DFT results

r2SCAN run on Mo2As3 (space group C2/m) finished: formation energy per atom = -0.31 eV atom⁻¹
r2SCAN+rVV10 run on ordered PtNi2Al2.75Ga0.25 (space group I4/mmm) finished: DOS within ~0.4 eV of EF = 0.388 states/eV per atom
HSE06 run on 9R-BaRuO3 (space group R-3m), As substituting for O (site 1 of 2), 1 in 18 (remark: doubtful: this method may have relaxed the cell to another structure than the given one) finished: DOS within ~0.4 eV of EF = 0.215 states/eV per atom
HSE06 run on Hf2SnS6, neutral missing sulfur atom in a sheet, 36-atom cell finished: theoretical largest energy gap near the Fermi level = 1.510 eV, theoretical gap between the highest occupied and lowest unoccupied levels = 1.510 eV